First-principles data

## FeSr2BaO5 (#71)
WC results
remark: doubtful: the k-mesh, or the interpolation on it, may be too coarse
maximum local spin moment: 2.330 μ_B